DFT results

According to r2SCAN, a (1 0 1)-oriented Na₂ZnS₂ surface (Ibam) (terminated by Na over S, from the bulk band edges) has an ionization energy of 5.56 eV.